| Crystal | Case | Functional | Remark | Piezoelectric constant d33,f of a clamped film (along its normal) [pm/V] |
|---|---|---|---|---|
| polar orthorhombic (Pca21) Hf0.5Zr0.5O2 with uncompensated vacancies on 3.12% of the O sites | (001) film at -2% biaxial strain, one quasi-random Hf16Zr16O62 cell, single domain, axis 1 the long one and 3 along the polarization as counted from fluorite | r²SCAN+rVV10 | not checked against measurements | -3.29 |